{"formula": "CsAgF4 (cesium silver fluoride)", "sg": "#140", "xc": "r²SCAN", "energy to give off F2 [eV per molecule]": 2.34, "mass that the first step gives off as F2 [%]": 6.0}
{"formula": "BaRhF7", "sg": "P-1", "xc": "r²SCAN", "energy to give off F2 [eV per molecule]": 0.92, "mass that the first step gives off as F2 [%]": 5.1}